Simulation summary

Within PBE, tungsten chromium oxide (WCrO4) in Immm is found to have a magnetic moment of 0.00 μB per atom.

the Mn-Cu-Zn-Al compound Mn3Cu3ZnAl5 in P4mm was studied in PBEsol, where its magnetic moment equals 0.53 μB per atom.